Simulation summary

AM05 run on Sc5RuAu4 (P4/mmm) finished: DOS within ~0.2 eV of EF = 0.711 states/eV per atom